First-principles data

Crystal & Symmetry & Method & Remark & top zone-centre optical mode [1/cm] \\
\hline
LiPF$_{6}$ & P2$_{1}$/c & r2SCAN+rVV10 & without LO-TO splitting & 921 \\
GaInI$_{2}$ & Amm2 & r2SCAN+rVV10 & without LO-TO splitting & 105 \\
Sc(SCN)S & Pmmn & r2SCAN+rVV10 & without LO-TO splitting & 2023 \\
TiPdBa$_{2}$O$_{6}$ & Fm$\bar{3}$m & r²SCAN & without LO-TO splitting & 716 \\